Calculated properties

LDA predicts that the (110) surface of Heusler VNi2Ga (film thickness 6.1 Å) (remark: doubtful: it includes the strain energy of another functional's geometry) has a surface energy of 2.44 J/m2.

LDA predicts that the (100) surface of monoclinic Ti4Mo3 [C2/m] (film thickness 9.5 Å) (remark: doubtful: it includes the strain energy of another functional's geometry) has a surface energy of 2.85 J/m2.

HSE06 predicts that the (10-10) surface of trigonal La2Ir [P-3m1] (film thickness 14.6 Å) (remark: doubtful: it includes the strain energy of another functional's geometry) has a surface energy of 0.90 J/m2.

HSE06 gives the (110) surface of YSc8 [I4/mmm] (6.9 Å film) (remark: doubtful: it includes the strain energy of another functional's geometry) a surface energy of 1.20 J/m2.

HSE06 gives the (110) surface of tetragonal Ru4FeAl5 [P4/mmm] (film thickness 6.3 Å) (remark: doubtful: it includes the strain energy of another functional's geometry) a surface energy of 2.20 J/m2.

r2SCAN predicts that the (10-10) surface of rhombohedral Rb3Na2AuSb2 [R-3m] (film thickness 8.3 Å) has a surface energy of 0.50 J/m2.

HSE06 gives the (001) surface of tetragonal K5AuI4 [I4/mmm] (film thickness 17.3 Å) a surface energy of 0.09 J/m2.

HSE06 gives the (010) surface of monoclinic ScHf5C6 [C2/m] (film thickness 4.9 Å) (remark: doubtful: it includes the strain energy of another functional's geometry) a surface energy of 4.05 J/m2.

HSE06 predicts that the (010) surface of anticotunnite Li2S (film thickness 9.4 Å) has a surface energy of 0.57 J/m2.

HISS+SOC gives the (110) surface of cubic Cs2RbAsF6 [Fm-3m] (film thickness 6.6 Å) (remark: doubtful: it includes the strain energy of another functional's geometry) a surface energy of 0.08 J/m2.

HSE06 gives the (010) surface of monoclinic Ca2GaAl2 [C2/m] (film thickness 8.9 Å) (remark: doubtful: it includes the strain energy of another functional's geometry) a surface energy of 0.91 J/m2.

MACE-MPA-0 (machine-learned potential) gives the (10-10) surface of hexagonal Au5Al [P-62m] (film thickness 17.2 Å) a surface energy of 0.77 J/m2.

MACE-MPA-0 (machine-learned potential) predicts that the (001) surface of ZrPtSi2 [Cmcm] (5.9 Å film) has a surface energy of 1.49 J/m2.

r2SCAN gives the (010) surface of Sr2Bi2O2Te3 [C2/m] (4.2 Å film) a surface energy of 0.38 J/m2.

r²SCAN+rVV10 gives the (11-20) surface of hexagonal NaGeP [P63mc] (film thickness 3.6 Å) a surface energy of 0.64 J/m2.

HSE06 gives the (110) surface of cubic NiCuAl2 [Fm-3m] (film thickness 10.3 Å) (remark: doubtful: it includes the strain energy of another functional's geometry) a surface energy of 1.42 J/m2.

r2SCAN predicts that the (001) surface of orthorhombic Pd3CuZn [Cmcm] (film thickness 8.1 Å) has a surface energy of 1.61 J/m2.

PBEsol gives the (100) surface of Ti4TaN4 [I4/m] (6.6 Å film) a surface energy of 2.55 J/m2.

r2SCAN gives the (100) surface of orthorhombic CuSbSe [Pmn21] (film thickness 3.8 Å) a surface energy of 0.38 J/m2.

AM05 predicts that the (110) surface of W2MoCo3 [Pmm2] (8.5 Å film) (remark: doubtful: it includes the strain energy of another functional's geometry) has a surface energy of 3.05 J/m2.

r2SCAN predicts that the (100) surface of tetragonal Ba2HfS2Se2 [I4/mmm] (film thickness 12.3 Å) has a surface energy of 0.58 J/m2.

r2SCAN predicts that the (110) surface of TiVCrMn [P4mm] (8.2 Å film) (remark: doubtful: the cells may be in different spin or electronic states, so their differences needn't come from the stated change) has a surface energy of 2.92 J/m2.

PBEsol predicts that the (010) surface of orthorhombic YTaN2O [Pmc21] (film thickness 12.2 Å) has a surface energy of 0.88 J/m2.

PBEsol gives the (010) surface of orthorhombic Co5NiGa6 [Cmmm] (film thickness 6.0 Å) a surface energy of 1.65 J/m2.

LDA predicts that the (10-11) surface of NaMnCl3 [R-3] (10.8 Å film) (remark: doubtful: it includes the strain energy of another functional's geometry) has a surface energy of 0.41 J/m2.

r2SCAN gives the (010) surface of monoclinic ordered Mg0.5Zn0.5S0.75Te0.25 [Cm] (film thickness 8.0 Å) a surface energy of 0.41 J/m2.

PET-MAD-S 1.6 (machine-learned potential) gives the (0001) surface of hexagonal Cu3Sn [P63/mmc] (film thickness 4.2 Å) a surface energy of 1.08 J/m2.

PBEsol gives the (100) surface of tetragonal Ba2Fe2OSe2F2 [I4/mmm] (film thickness 8.2 Å) a surface energy of 0.63 J/m2.

r2SCAN predicts that the (10-10) surface of hexagonal GdPdSb [P63mc] (film thickness 7.9 Å) has a surface energy of 1.24 J/m2.

HSE12s predicts that the (10-10) surface of Cs5CuAs2 [R-3m] (7.1 Å film) (remark: doubtful: it includes the strain energy of another functional's geometry) has a surface energy of 0.19 J/m2.

HISS gives the (110) surface of tetragonal MoCo2Al [P4/mmm] (film thickness 3.8 Å) (remark: doubtful: it includes the strain energy of another functional's geometry) a surface energy of 2.88 J/m2.

r²SCAN+SOC gives the (010) surface of orthorhombic ordered Cd0.8Hg0.2S0.8Se0.2 [Imm2] (film thickness 8.3 Å) (remark: doubtful: it includes the strain energy of another functional's geometry) a surface energy of 0.38 J/m2.